Simulation summary

[rev-vdW-DF2] Pt4RuZn (#123): theoretical band gap = 0.00 eV
[PBEsol] In7GaSb5As3 (P3m1): volume = 31.5 Å³ per atom
[PBEsol] AgIn5 (#65), +0.8% biaxial strain in the (100) plane: density of states within about 0.2 eV of the Fermi level = 0.423 states/eV per atom, energy relative to the unstrained cell = 0.636 meV/atom, mean in-plane stress, positive in tension = 0.492 GPa
[r²SCAN] GeIrTa (#111): volume = 18.3 Å³ per atom
[HSE06+D3(BJ)] C13H10N4Se5 (C2) (remark: doubtful): mean electron effective mass = 2.74 electron masses
[HSE06] CuGaHg2S4 (#40) (remark: doubtful: it includes the strain energy of another functional's geometry): energy relative to the I-4 order = 11.63 meV/atom
[LDA] CaHf3O9Sr2 (#6): mean electron effective mass = 0.67 electron masses
[HISS] wurtzite ZnS (P63mc), started as wurtzite: theoretical smallest direct gap = 3.991 eV [experimental value: band gap 3.91 eV (2H, 2 K, gap at Gamma)]
[B3LYP] InN4Sc2Y (#10): theoretical smallest direct gap = 2.323 eV
[WC] CoGeTi (#194): density of states within about 0.2 eV of the Fermi level = 0.822 states/eV per atom
[r²SCAN] ordered Mg0.5Zn0.5Pt3 (#225), -0.8% biaxial strain in the (111) plane: density of states within about 0.2 eV of the Fermi level = 0.855 states/eV per atom, energy relative to the unstrained cell = 2.384 meV/atom, mean in-plane stress, positive in tension = -3.346 GPa
[LDA] Ca2Ge3MgPt4 (#115): volume = 18.1 Å³ per atom
[HSE06+D3] C16H4Cl4N4 (P-1): mean electron effective mass = 5.88 electron masses
[HSE06] Ag3Te6BrCl2 (P1), at 3 GPa: volume = 26.6 Å³ per atom
[r²SCAN] MgMo5S8 (F-43m), on the lattice of MgMo5Se8: bulk modulus = 56 GPa
[LDA] NbO6Pb2Y (#12): volume = 13.9 Å³ per atom